Simulation summary

Co1 Fe3 Mn1 [Cm] was studied in r2SCAN, where its electronic DOS in a window of about ±0.2 eV centered on the Fermi energy equals 0.515 states/eV per atom, its spin polarisation near the Fermi level equals -47.13 % and its largest local spin magnetic moment μ_spin equals 3.507 Bohr magnetons.
Pb substituting for Sb in ZrRuSb [F-43m] (1 in 8) was studied in r2SCAN, where its a equals 6.329 angstrom, its mean dopant–neighbour distance over the 4 closest atoms equals 2.790 angstrom and its change in average atomic volume equals 0.704 %.
Ag1 Au1 In2 Pd1 [P3m1] was studied in HSE06, where its electronic DOS in a window of about ±0.4 eV centered on the Fermi energy equals 0.341 states/eV per atom.
Within PBEsol, the neutral Ir vacancy (V_Ir) in Al4 Co3 Ir1 [P4/mmm] (simulation box of 32 atoms) (remark: doubtful: the average over energy may be far from the value at the Fermi level itself, and can even change the other way) is found to have an electronic DOS in a window of about ±0.4 eV centered on the Fermi energy of 0.415 states/eV per atom.